DFT results

[r2SCAN+U] RbKUF6 in P-31c: energy of formation = -3.56 eV per atom